[r²SCAN+U+rVV10] bismuth vanadium oxide BiV3O6 [P2_12_12_1]: heat of formation = -2.23 eV/atom
[DFT (r2SCAN)] strontium copper scandium fluoride SrCuScF6 [P4mm]: heat of formation = -3.53 eV/atom
[DFT (r2SCAN)] Y5C3As [Cmcm]: heat of formation = -0.74 eV/atom
[DFT (r2SCAN)] Nb3Fe10Ga7 [Immm]: heat of formation = -0.08 eV/atom
[DFT (r2SCAN)] scandium gallium vanadium nitride Sc2GaVN2 [P6_3/mmc]: heat of formation = -1.36 eV/atom
[DFT (r2SCAN)] thulium sulfide Tm2S3 [C2/m]: heat of formation = -2.32 eV/atom
[r²SCAN+rVV10] titanium tin tungsten oxide TiSnWO7 [P2_1/c]: heat of formation = -2.48 eV/atom
[DFT (r2SCAN)] magnesium manganese aluminum germanide MgMn3Al2Ge2 [P-4m2]: heat of formation = -0.11 eV/atom
[r²SCAN+rVV10] Li(CF4)3(PF6) [P-1]: heat of formation = -2.33 eV/atom
[r²SCAN+U] KCu3Mg2Ru2O12 [Pn-3]: heat of formation = -1.43 eV/atom
[DFT (r2SCAN)] PdSi3 [P21/m]: heat of formation = -0.20 eV/atom
[DFT (r2SCAN)] ZnGeN2 [P-4m2]: heat of formation = -0.29 eV/atom